Compound; Space group; Case; Theory; Remark; Result
Mn5Si3-type Zr5Si3; -; Ca dopant on a Zr site (15-fold site), sublattice concentration 1/20; r2SCAN+SOC; -; density of electronic states g(E) within roughly 0.4 eV on either side of the Fermi level 0.484 states/eV per atom
Y3MnAl3Ge2; P-62m; neutral Al vacancy, 27-atom cell; r²SCAN; not the ground state; "average outward displacement of the defect's nearest neighbors 0.031 Å; displacement d_max of the most displaced host atom 0.103 Å"
CoNi2B; Cmcm; (110) surface, 7.8 Å film; r²SCAN; doubtful: it includes the strain energy of another functional's geometry; γ_surf 2.57 J m-2
SrAu3; R-3m; -; BLYP; -; "density of electronic states g(E) within roughly 0.2 eV on either side of the Fermi level 0.302 states/eV per atom; mean Fermi speed 8.016 10⁵ m/s"
MgYbGa4; P-6m2; (11-20) surface, 10.9 Å film; r2SCAN+SOC; -; WF 4.11 eV
Ni3AgAl4; P4/mmm, no. 123; neutral antisite Ni on the Ag sublattice, supercell of 32 atoms; r2SCAN+rVV10; -; density of electronic states g(E) within roughly 0.4 eV on either side of the Fermi level 0.378 states/eV per atom
VAu3; P63/mmc, no. 194; (0001) slab, 6.9 Å slab; PBEsol+DMFT; not the ground state; "max. long-lived d moment (PM state) 3.352 μB; maximum instantaneous local moment of a d shell 3.495 μB"
Sc2VNi9; P4/mmm; W substituting for V, 1 in 4; PET-MAD-S 1.6 (machine-learned potential); -; substitution energy 0.72 eV